Calculations on the (11-20) surface of Au2Cu3InSn6 (R-3) (11.2 Å film) with HSE12s yield a work function of 4.29 eV.